Calculated properties

Ti4Nb3Al9 (space group P4/mmm), neutral Al vacancy (next to 8 Al and 4 Ti), 32-atom cell, from the pure elements by PBEsol -> formation energy 1.38 eV